Computed values

The V_O–F_O center in sapphire (Al2O3) (charge 0, spin 1/2, about C1 symmetry, nucleus: O with 4 Al at 1.85 to 1.97 Å, 3.37 Å from the atom with the most spin) was studied in DD-PBE0 on HSE06 geometries, where its ¹⁷O Fermi contact term equals -28.3 MHz, its axial component of the ¹⁷O hyperfine tensor, (A∥ − A_iso)/2 equals -2.91 MHz, its ¹⁷O C_Q equals 2.23 MHz and its Voronoi spin population of the atom equals 0.021 electrons.